Simulation summary

Within rev-vdW-DF2//r2SCAN+rVV10, the etch step (*N)(*O)2Si(NH2) + HF(g) + H2O(g) → (*N)(*O)SiF(NH2) + *OH + H2O(g) (HF breaking the Si-O back bond, with H2O as the proton's relay) on a-Si₂N₂O with coverages of 1.7 nm⁻² for NH₂, 3.4 nm⁻² for OH and 3.4 nm⁻² for NH (site: Si, initial bonds: O 1.63 Å, O 1.64 Å, N 1.71 Å, N 1.72 Å, bond broken: 1.63 Å, cell area: 1.18 nm²) (remark: not checked against measurements; one patch of a glass that a learned potential made; one site of one small amorphous model; the surface is metastable, as it has a lower form) is found to have a total adsorption energy of the two co-adsorbed reactants (negative for exothermic adsorption) of -1.61 eV and a reaction energy ΔE at the most favourable site found (isolated reactants to isolated products) of -0.49 eV.

Within DD-PBE0 on HSE06 geometries, a H interstitial adjacent to N at the O position in ferroelectric orthorhombic HfO₂ (charge -1, spin 1/2, on the O site with 3 Hf at a mean 2.10 Å, about C1 symmetry, nucleus: O with 3 Hf at 2.02 to 2.18 Å, 3.59 Å from the atom with the most spin) (remark: this charge is never the stable one; the electron may be partly the host's own) is found to have an isotropic part of the ¹⁷O hyperfine tensor of -22.8 MHz, an anisotropic part b of the ¹⁷O hyperfine interaction (A∥ = a_iso + 2b) of -4.63 MHz, a ¹⁷O quadrupolar coupling constant CQ of 1.82 MHz and a Voronoi spin population of the atom of 0.071 electrons.

Within r2SCAN on HSE06 geometries, Co at the Sn position in rutile SnO₂ (P4₂/mnm, No. 136) (charge +1, spin 1, about C2v symmetry, nucleus: O with 1 Co at 1.99 Å and 2 Sn at 2.28 Å, 1.99 Å from the atom with the most spin) (remark: the ground state is unsure) is found to have a ¹⁷O quadrupolar coupling constant CQ of -6.03 MHz and a Voronoi spin population of the atom of 0.629 electrons.

Within HISS, an O vacancy near the HfO₂/SiO₂/Si₀.₇₅Ge₀.₂₅(001) interface (Si₀.₇₅Ge₀.₂₅ strained to Si) (0.7 Å into the amorphous SiO2 from interface 1, the upper (001) face of Si0.75Ge0.25 against SiO2, total charge 0, reaction: Si-Si + HF → Si-F + H-Si) (remark: one path at one site in one model; the products have a lower arrangement; not checked against measurements) is found to have a final-state energy relative to the isolated neutral site and gas-phase HF of -1.92 eV.